DFT results

With r2SCAN+rVV10, we obtain for a (010) slab of orthorhombic In5LiRh4 (Cmmm, no. 65) an E_vac − E_F of 4.4 eV.
Calculations on a (0001) slab of rhombohedral C4Ga2Sb3Ti8 (R3m, no. 160) with r²SCAN yield an E_vac − E_F of 4.9 eV.
Calculations on a (12-32) slab of trigonal GaMo5 (P-3m1, no. 164) with r²SCAN yield an E_vac − E_F of 4.2 eV.
Calculations on a (111) slab of tetragonal PtTa (P4/nmm, no. 129) with r²SCAN yield an E_vac − E_F of 4.3 eV.
Calculations on a (001) slab of orthorhombic Bi4CsGaTa9W4 (Pmma, no. 51) with r²SCAN yield an E_vac − E_F of 4.9 eV.
Calculations on a (001) slab of tetragonal B8Ir8K5 (I4/mmm, no. 139) with r2SCAN+rVV10 yield an E_vac − E_F of 2.7 eV.
With r²SCAN, we obtain for a (0001) slab of hexagonal BHf5Si3 (P63/mcm, no. 193) an E_vac − E_F of 3.4 eV.
Calculations on the (105) surface of Y2Pd (I4/mmm) with r²SCAN yield an E_vac − E_F of 3.1 eV.
With r²SCAN, we obtain for the (113) surface of Pd5AgAu3In (P4/nmm) an E_vac − E_F of 4.8 eV.
With r²SCAN, we obtain for a (31-2) slab of monoclinic C5Sc8 (C2/m, no. 12) an E_vac − E_F of 3.0 eV.
With GGA-PBEsol, we obtain for a (20-21) slab of hexagonal Ir3LaNi2 (P6/mmm, no. 191) (ISPIN = 1) an E_vac − E_F of 4.2 eV.
Calculations on a (10-11) slab of rhombohedral Re3Sc2V (R-3m, no. 166) with r²SCAN yield an E_vac − E_F of 3.0 eV.
With r²SCAN, we obtain for a (10-11) slab of hexagonal Ga3Tb (P63/mmc, no. 194) an E_vac − E_F of 4.2 eV.
Calculations on the (10-12) surface of Ba3AgRu2O9 (P63/mmc) with r²SCAN yield an E_vac − E_F of 4.0 eV.
With r²SCAN, we obtain for a (111) slab of orthorhombic dinickel boride (Cmce, no. 64) (ISPIN = 1) an E_vac − E_F of 4.7 eV.
Calculations on a (110) slab of cubic N6Pt19Ti13 (Pm-3m, no. 221) with GGA-PBEsol yield an E_vac − E_F of 4.6 eV.
With r2SCAN+rVV10, we obtain for the (114) surface of MnTaN2 (Cmcm) an E_vac − E_F of 3.8 eV.
With r²SCAN, we obtain for a (100) slab of orthorhombic FeMn2Rh4Sn (Pmmn, no. 59) an E_vac − E_F of 4.5 eV.
With r²SCAN, we obtain for a (331) slab of cubic GeNi2Zn (Fm-3m, no. 225) (ISPIN = 1) an E_vac − E_F of 4.6 eV.
Calculations on a (131) slab of orthorhombic BaGe3Sr (Cmcm, no. 63) with r²SCAN yield an E_vac − E_F of 3.2 eV.
With GGA-PBEsol, we obtain for the (101) surface of ReGeSb (P4/nmm) an E_vac − E_F of 4.6 eV.
With r²SCAN, we obtain for a (100) slab of orthorhombic Au2Ca5Pb4 (Pbam, no. 55) an E_vac − E_F of 3.2 eV.
With r²SCAN, we obtain for a (110) slab of orthorhombic Al2LiRh (Cmcm, no. 63) an E_vac − E_F of 3.4 eV.
Calculations on a (01-12) slab of trigonal Ra2S (P-3m1, no. 164) with r2SCAN+D4 yield an E_vac − E_F of 2.2 eV.